[r2SCAN+rVV10] polar orthorhombic (Pca21) Hf₀.₅Zr₀.₅O₂ with Y on 12.5% of the cation sites and compensating vacancies on 3.12% of the O sites, film orientation (111), biaxial strain 0%, one Hf₁₄Zr₁₄Y₄O₆₂ SQS, switching path: uniform, via tetragonal (remark: not checked against measurements; the reversed state isn't stable): barrier to reach the tetragonal phase = 17.7 meV per formula unit
[HSE06 on r2SCAN+rVV10 geometries] polar orthorhombic (Pca21) Hf₀.₅Zr₀.₅O₂ with Ca on 6.25% of the cation sites and compensating vacancies on 3.12% of the O sites, film orientation (001), biaxial strain +2%, one Hf₁₅Zr₁₅Ca₂O₆₂ SQS, switching path: uniform, via tetragonal (remark: not checked against measurements; the tetragonal structure is distorted; the reversed state isn't stable): barrier to reach the tetragonal phase = 27.1 meV per formula unit
[r2SCAN+rVV10] polar orthorhombic (Pca21) Hf₀.₂₅Zr₀.₇₅O₂ with La on 12.5% of the cation sites and compensating vacancies on 3.12% of the O sites, zero stress, single Zr₂₁Hf₇La₄O₆₂ SQS, homogeneous polarization switching via the tetragonal phase (remark: not checked against measurements; the polar phase is strongly distorted; the tetragonal structure is distorted; the reversed state isn't stable): barrier to reach the tetragonal phase = 9.8 meV per formula unit